Calculated properties

Task: estimate the WC result for Ba2SrTi3O9 (space group #6) ((001) plane strained biaxially by +2.4%, remaining dimensions unchanged) (remark: doubtful).
Answer: harmonic mean of the directional hole effective masses 1.232 m_0

Task: estimate the r2SCAN+rVV10 result for YbGePI (space group #160) (remark: 4f levels left out).
Answer: harmonic mean of the directional hole effective masses 0.533 m_0

Q: What does vdW-DF-cx give for Na3VAs2Cl2 (space group Fmm2) (at 0.5 GPa)?
A: The harmonic mean of the directional hole effective masses is 0.408 m_0.

Q: What does PBE give for Sr2ZrSnO6 (space group #12) (remark: doubtful)?
A: The harmonic mean of the directional hole effective masses is 2.125 m_0.

Task: estimate the optB88-vdW result for ordered Cd0.8Zn0.2Te (space group #44) (-4.5% biaxial strain parallel to (001)).
Answer: harmonic mean of the directional hole effective masses 0.130 m_0

Q: What does PBE give for LiNbO3 (space group #12) (-0.5% biaxial strain parallel to (001))?
A: The harmonic mean of the directional hole effective masses is 1.477 m_0.

Task: estimate the r2SCAN result for HfWO5 (space group #5) (remark: doubtful).
Answer: harmonic mean of the directional hole effective masses 3.185 m_0

Q: What does PBEsol give for TiSiO4 (space group #14)?
A: The harmonic mean of the directional hole effective masses is 1.694 m_0.